First-principles data

IrO₂, (001) surface slab, with a thickness of about 10 Å
functional: DFT-PBEsol
lattice constant a: 4.479 Å
mean distance to the nearest neighbour: 1.919 Å

Ge₂Sc₂Se₅ [#164], two-dimensional structure, 2 layers thick
functional: DFT-HSE06
ionization potential: 6.00 eV